Computed values

| Formula | Case | Functional | Remark | Net W growth per cycle (100 °C) [atoms/nm²] | Net W growth per cycle (200 °C) [atoms/nm²] |
|---|---|---|---|---|---|
| WF6 + NH3 + H2 thermal ALD of W on an W(110) substrate, reactants dosed in the order listed | doses: 10 Pa for 2 s then 100 Pa for 10 s then 100 Pa for 10 s, with 5 s purges | a mean-field microkinetic model on r2SCAN+rVV10//rev-vdW-DF2 (worse than guessing on published processes) | this model missed its lab check; saturation is unsure, as dense layers rebuild the surface; no growth of W; that may be false, as this functional puts deposition too far uphill | 0.00 | 0.00 |